We ran PET-MAD-S 1.6 (machine-learned potential) on rhombohedral ordered InP0.4As0.6 (space group R3m) (remark: without LO-TO splitting) and found that its highest optical phonon frequency at Γ is 323 1/cm.
We ran PBE0@PBE on an ultrathin sheet of ordered PbTe0.75Se0.25 (remark: doubtful) and found that its electron affinity is 3.03 eV.